Simulation summary

tetragonal MgAg$_{2}$GeTe$_{4}$ (100) (I$\bar{4}$2m), 15.8-Å-thick slab by DFT-HSE06 -> γ$_{surf}$ 0.42 J/m2
monoclinic magnesium molybdate (C2/c), isolated sheet, 2-layer slab by r²SCAN+D3(BJ) -> cleavage energy 0.44 J/m2
Sc2ZrAl6 (P6/mmm), Hf substituting for Zr, 1 in 6 by DFT (LDA) (remark: doubtful: it includes the strain energy of another functional's geometry) -> substitution energy E$_{sub}$ 0.30 eV
Sc3Ir2Cu (P4/mmm) by DFT-r2SCAN -> calculated electronic band gap 0.00 eV
tetragonal La$_{4}$Pt$_{6}$ZnHgSn$_{8}$ (I$\bar{4}$2m) by DFT-PBEsol -> ΔH$_{f}$ -0.82 eV atom⁻¹
orthorhombic In$_{4}$GaP$_{3}$Sb$_{2}$ (F222), Sn incorporated on the Sb sublattice (SnSb), 1 in every 6 substituted by DFT-r2SCAN -> unit-cell parameter a 6.012 Å, lattice constant b 6.013 Å, lattice parameter c 30.98 Å, average of the 4 shortest interatomic distances from the doping site 2.760 Å, change in average atomic volume -0.091 %
cubic Pd$_{6}$Ag$_{2}$B (Fm$\bar{3}$m) by PET-OMat-S (machine-learned potential) -> isotropic aggregate V$_{P}$ 4.378 km/s, transverse acoustic velocity v$_{T}$ in polycrystalline form 2.090 km/s, θ$_{D}$^el 283.4 K
TaW2Mo (P4mm), (110) surface, 9.0 Å film by EAM (force field) -> γ$_{surf}$ 2.31 J/m2
monoclinic Ti$_{4}$Nb$_{4}$Si$_{5}$Ge$_{3}$ (Pm), neutral Ge vacancy defect (VGe) (site 2 of 3), 32 atoms per supercell, pure elements as reference by r²SCAN+SOC (remark: doubtful: it includes the strain energy of another functional's geometry) -> defect formation enthalpy ΔH$_{f}$ 2.11 eV
hexagonal ScAuIn (10$\bar{1}$0) (P6$_{3}$/mmc), 16.5-Å-thick slab by DFT-PBEsol -> work function Φ 3.16 eV
tetragonal TiCoNi$_{6}$ (P4/mmm) by DFT-r2SCAN -> total magnetic moment per atom 0.53 μB per atom
monoclinic Na$_{2}$MnSnO$_{4}$ (P2/m) by DFT-HSE06 -> largest single-site spin moment (m$_{max}$) 4.560 Bohr magnetons
tetragonal CrPd$_{4}$Au$_{4}$ (110) (I4/mmm), 11.9-Å-thick slab by HSEsol (remark: not the ground state) -> electronic density of states near the Fermi level (within about 0.2 eV) 0.252 states/eV per atom, spin polarisation in the vicinity of the Fermi level 2.27 %, largest single-site spin moment (m$_{max}$) 3.634 Bohr magnetons
rhombohedral lanthanum gallate, vanadium incorporated on the Ga sublattice, 1 in every 8 substituted by DFT-r2SCAN -> net spin magnetization integrated over the cell 2 Bohr magnetons, largest single-site spin moment (m$_{max}$) 1.592 Bohr magnetons
monoclinic CaSb$_{2}$F$_{12}$ (C2), neutral interstitial O atom (O$_{i}$), 45 atoms per supercell, pure elements as reference by DFT (LDA) (remark: doubtful: it includes the strain energy of another functional's geometry) -> defect formation enthalpy ΔH$_{f}$ 1.96 eV
tetragonal In$_{5}$CP$_{4}$ (I4/m) by v2-sregTM -> electronic density of states near the Fermi level (within about 0.4 eV) 0.504 states/eV per atom
triclinic barium zinc pyrophosphate (P$\bar{1}$) by DFT-HSE06 -> unit-cell parameter a 5.328 Å, lattice constant b 7.506 Å, lattice parameter c 7.604 Å
orthorhombic RbHg$_{2}$InTe$_{4}$ (I222), neutral Hg-on-In antisite (HgIn), 32-site supercell by DFT-PBEsol -> average outward displacement of the defect's nearest neighbors 0.000 Å, maximum host-atom displacement Δr$_{max}$ 0.089 Å
hexagonal NiCu$_{3}$ (11$\bar{2}$0) (P$\bar{6}$m2), 5.0-Å-thick slab by EAM (force field) -> γ$_{surf}$ 2.42 J/m2
BiInSb$_{2}$Te$_{6}$, isolated sheet by DFT-HSE06 -> calculated largest E$_{g}$ near the Fermi energy 0.641 eV, calculated energy gap between occupied and unoccupied states 0.641 eV
cubic Ba$_{2}$SnTiO$_{6}$ (Fm$\bar{3}$m) by MACE-MPA-0 (machine-learned potential) -> ΔH$_{f}$ -2.78 eV atom⁻¹
Na3H2I (Immm) by WC -> electron band mass 0.47 m₀
rhombohedral Ti$_{3}$Nb$_{3}$Co$_{7}$ (R3m), neutral Co-on-Ti antisite (CoTi) (site 2 of 3), 52 atoms per supercell, pure elements as reference by DFT-r2SCAN (remark: doubtful) -> defect formation enthalpy ΔH$_{f}$ 0.57 eV
Bi2Ti4O11 (C2/m), Ge substituting for Bi, 1 in 6 by DFT-HSE06 -> calculated largest E$_{g}$ near the Fermi energy 2.167 eV, calculated energy gap between occupied and unoccupied states 2.167 eV, net spin magnetization integrated over the cell 1 Bohr magnetons, largest single-site spin moment (m$_{max}$) 0.168 Bohr magnetons [measured: undoped Bi2Ti4O11 (monoclinic, C2/c): optical gap = 3.24 eV (powder, UV-Vis diffuse reflectance)]